crystal & symmetry & functional & theoretical VBM–CBM gap [eV] \\
\hline
VS2 & Pa-3 & DFT-HSE06 & 1.74 \\